4H-carborundum [P63mc, hexagonal], S_C–S_C complex, 4H polytype, charge +1, Cs symmetry | r²SCAN | average S–Si bond length over 3 bonds to the defect S: 2.158 Å | net μ_spin: 1 μ_B
a-InZnO (In:Zn = 1:5), Zn atom (bonded to 4 O; 3.78 Å from the defect) at an O vacancy (charge 0; the missing O was bonded to 2 In and 2 Zn; nearest metals In at 1.7 Å, Zn at 1.9 Å, Zn at 2.1 Å, In at 2.9 Å and Zn at 3.2 Å) | LAK on r2SCAN geometries (remark: such values missed their lab check; a learned potential made the glass; it may ionize in a larger cell) | electric quadrupole interaction constant C_Q(⁶⁷Zn): -14.0 MHz
wurtzite GaN [P63mc], Ir on Ga's site, charge -1, spin 3/2, about C3v symmetry, nucleus: Ga with 4 N at 1.93 to 1.95 Å, 6.38 Å from the atom with the most spin, mean of 6 alike | r2SCAN on HSE06 geometries (remark: the isotropic part lacks core polarization; in a test radical the isotropic part was over 25% off the all-electron value) | ⁶⁹Ga isotropic hyperfine coupling: 3.51 MHz | anisotropic part (A∥ − a_iso)/2 of the ⁶⁹Ga hyperfine interaction: 0.18 MHz
reaction Ti(N(CH3)2)CpN* → Ti(N(CH3)2)(Cp)* + N* on N/Ti-terminated TiN(100) | harmonic transition-state theory on RPBE//rev-vdW-DF2 | log10 of the rate constant of the forward reaction in s⁻¹ at 200 °C: -15.8 | log10 of the rate constant of the forward reaction in s⁻¹ at 300 °C: -10.7 | log10 of the rate constant of the forward reaction in s⁻¹ at 400 °C: -7.1 | log10 k_b (s⁻¹ per site, unit coverages) at 300 °C: 10.9
sapphire (aluminium oxide), C_O–Y_Al complex, charge -1, spin 1/2, about C1 symmetry, nucleus: C with 3 Al at 1.89 to 1.96 Å and 1 Y at 2.20 Å, part of the defect and with the most spin | PBEsol on HSE06 geometries | isotropic HFCC for ¹³C: 42.2 MHz | dipolar ¹³C hyperfine coupling constant T (A∥ = a_iso + 2T): 62.8 MHz | N↑ − N↓ in the atom's Voronoi cell: 0.720 electrons
one Bi adatom at the triangular-microfaceted B step of the Ti(0001) surface | transition-state theory on RPBE with PBEsol's prefactor (remark: the same calculation in r2SCAN+rVV10 missed its lab check on barriers; the prefactor is assumed, and may be tenfold off) | frequency per pathway of exchange descent at the step edge at 25 °C: 2.8e+10 s⁻¹
Al4Sb3As [P-43m], interstitial Pd, an ordered alloy | r2SCAN+rVV10 with HSE06 band edges (remark: a lower state may be missing; spin-orbit coupling matters here, and is left out; less sure for a partly filled d or f shell) | (+/0) level relative to the valence band maximum: 0.24 eV | (+/0) level's depth below the conduction band minimum: 1.19 eV
CuAu-ordered Ga0.5Al0.5As, Pd_Ga, an ordered alloy | HSE | highest stable charge q: 1 e | lowest stable net charge: -2 e
zircon-type ZrSiO4, P_Si–V_Zr complex, charge 0, spin 1/2, about C1 symmetry, nucleus: O with 1 Si at 1.63 Å and 2 Zr at 2.13 to 2.33 Å, 2.76 Å from the atom with the most spin | HSE (remark: this charge is never the stable one) | ¹⁷O A-tensor eigenvalue of smallest magnitude: -0.60 MHz | intermediate-magnitude principal value of the ¹⁷O hyperfine tensor: -0.74 MHz | ¹⁷O principal hyperfine coupling constant (largest in magnitude): -17.4 MHz | core contribution to the ¹⁷O Fermi contact term: 4.36 MHz
zinc(II) oxide (ZnO), Cr_Zn, charge +1, spin 3/2, about Cs symmetry, nucleus: Zn with 4 O at 1.95 to 1.99 Å, 3.32 Å from the atom with the most spin, mean of 2 alike | r2SCAN on HSE06 geometries | ⁶⁷Zn electric quadrupole coupling e²qQ/h: 8.71 MHz | N↑ − N↓ in the atom's Voronoi cell: 0.009 electrons
a-GaZnO (Ga:Zn = 2:1), O atom (of a hydroxyl; neighbours Ga at 1.89 Å (which has 5 O); H at 0.963 Å; 0.96 Å from the defect) at interstitial H (charge -1; as a hydroxyl; nearest metals Ga at 2.4 Å, Zn at 2.7 Å, Ga at 2.8 Å, Ga at 3.0 Å and Ga at 3.0 Å) | LAK ΔSCF on r2SCAN geometries (remark: a learned potential made the glass; metals trap two of the electrons; without the cell's charged background, about 0.2 eV higher per unit of positive charge) | O 1s XPS binding energy shift vs. the mean over O atoms in the defect-free film: 0.37 eV
Ga dangling bond back-bonded to three N atoms near the interface of SiO2 on the polar faces of Al0.25Ga0.75N, 0.6 Å into the Al0.25Ga0.75N from interface 1, the metal face, (0001), of Al0.25Ga0.75N against SiO2, total charge 0, reaction: Ga• + H2 → Ga-H + H | HSE (remark: one path at one site in one model; not checked against measurements) | ΔE of reaction, isolated reactants to isolated products: 1.21 eV
rock-salt lead(II) selenide, Ag_i, with the pure elements as reservoirs | rev-vdW-DF2 with HSE06 band edges (remark: a lower state may be missing; not checked against measurements) | formation energy for E_F in the middle of the band gap: 1.14 eV | favoured charge state with the Fermi energy at the middle of the band gap: 1 e
Al on Ti's site in amorphous TiSi, mean over sites | r²SCAN (remark: not checked against measurements; a learned potential made the glass; sites were chosen for an easy hop of the host's atom) | solute–vacancy binding energy for an adjacent Ti vacancy (positive = attraction): -0.29 eV
amorphous In-Zn oxide (In:Zn = 1:1), O atom (bonded to 1 In and 2 Zn; 3.93 Å from the defect) at an O vacancy (charge 0; the missing O was bonded to 1 In and 2 Zn; nearest metals Zn at 1.4 Å, Zn at 1.7 Å, In at 1.9 Å, Zn at 3.4 Å and Zn at 3.5 Å) | r²SCAN (remark: such values missed their lab check; a learned potential made the glass) | ¹⁷O quadrupolar coupling constant C_Q: 5.20 MHz | η_Q: 0.68
a-In–Ga–Zn–O with cation ratio In:Ga:Zn = 1:3:2, O atom (bonded to 2 In and 1 Ga; 2.58 Å from the defect) at an O vacancy holding one H (charge -1; as H on metal; the missing O was bonded to 2 Ga and 1 Zn; nearest metals Ga at 1.6 Å, Zn at 1.7 Å, Ga at 1.9 Å, Ga at 2.9 Å and Zn at 3.4 Å) | LAK on r2SCAN geometries (remark: such values missed their lab check; a learned potential made the glass; it may ionize in a larger cell; metals trap two of the electrons, and in HSE06 such forms are almost never as stable as charge +1) | ¹⁷O quadrupolar coupling constant C_Q: 3.80 MHz